First-principles data

When WMnPd14 (P4/mmm) is calculated with DFT (r2SCAN), the D(E) averaged from about 0.4 eV below to about 0.4 eV above EF is 0.962 states/eV per atom, the spin polarization near the Fermi level is -2.83 % and the largest on-site spin moment is 4.241 Bohr magnetons. When Hg replacing Zn (Hg_Zn) in Zr4Zn2In5 (P2/m) (16.7% Hg) is calculated with SOGGA, the D(E) averaged from about 0.4 eV below to about 0.4 eV above EF is 0.500 states/eV per atom.